With rev-vdW-DF2, we obtain for Ga3AlB2N6 (Cm) a formation energy of -0.59 eV/atom. Calculations on a sheet of TaSnTe4 with PET-MAD-S 1.6 (machine-learned potential) yield a formation energy of -0.27 eV/atom.